Calculated properties

tin substituted for silicon at the (131) twin boundary in C54-structured TiSi2, one solute atom per 0.73 nm², with a the shortest axis and c the longest; GGA-PBEsol (remark: not checked against measurements); E_seg,min (from a substitutional site in bulk TiSi2, negative if bound): -0.15 eV
Mn replacing Si at the coherent interface between C54-TiSi2(001) and O-terminated α-quartz SiO2(0001), one solute atom per 0.59 nm², matched at 1:1 surface cells, rotated by 0.1°, SiO2 strained by -2.9% and -3.4%, with a the shortest axis and c the longest; GGA-PBEsol (remark: not checked against measurements; an idealized interface, with no sites tried inside the SiO2); E_seg,min (from a substitutional site in bulk TiSi2, negative if bound): -1.54 eV